At the HSE06 level, Cs2PdBr3Cl in Amm2 shows a computed E$_{g}$ of 2.85 eV. According to LDA, PtNi$_{3}$Ge$_{4}$ in Pmc2$_{1}$, #26 has a computed E$_{g}$ of 0.00 eV. According to r2SCAN, Cs2PdF6 in Fm-3m (+2% uniaxial strain along [111]) has a computed E$_{g}$ of 2.72 eV. According to GW (G₀W₀@PBE), layered hexagonal aluminum nitride (initialized in the P63/mmc phase) has a computed E$_{g}$ of 4.58 eV. In the lab, AlN (wurtzite, P63mc) shows a band gap of 6.2 eV (300 K, direct).